Simulation summary

Task: estimate the DFT-LDA result for VSnSe4 (P-3m1, #164) (+1.5% biaxial strain in the (0001) plane).
Answer: density of states N(E) averaged over approximately EF ± 0.2 eV 0.533 states/eV per atom, spin polarization near EF 74.18 % and largest atomic spin magnetic moment 1.464 μ_B